formula	case	theory	shortest center-to-ligand La-C distance [angstrom]	center-to-ligand d$_{max}$(La–C) [angstrom]	La–Br separation [angstrom]	narrowest Br-La-Cp angle [°]	maximum Br–La–Cp_cent angle [°]	angle between the La–Cp centroid vectors [°]
gaseous LaCp2Br	name: bromobis(cyclopentadienyl)lanthanum	ωB97X-D3(BJ)	2.765	2.783	2.796	115	116	129